DFT results

Compound, Method, Remark, Nearest-neighbor Al distance at the saddle point of the minimum-barrier hop [Å], "Δz from the clean surface's topmost atom, at the saddle point of the hop with the lowest activation energy [Å]", Magnitude of the adatom's Hirshfeld magnetic moment (spin only) at the easiest hop's transition state [μ_B]
single Mo adatom on Al(111) with Pt in a quarter of its top layer, r2SCAN+rVV10, the added element's arrangement is assumed, 2.50, 1.92, 3.04